Compound & System & Functional & Remark & ¹⁷O quadrupolar coupling constant C_Q [MHz] \\
\hline
amorphous InGaZnO4 (cooled at 270 K/ps) & O atom (bonded to 1 Ga and 3 Zn; 2.89 Å from the defect) at an O vacancy holding two H (charge +2; as one H on metal and a hydroxyl; the missing O was bonded to 3 Zn; nearest metals Zn at 1.8 Å, Zn at 2.2 Å, Zn at 2.5 Å, Zn at 3.2 Å and In at 3.7 Å) & HSE06 on r2SCAN geometries & such values missed their lab check; a learned potential made the glass; the sign means little, as η is near 1 & -3.70 \\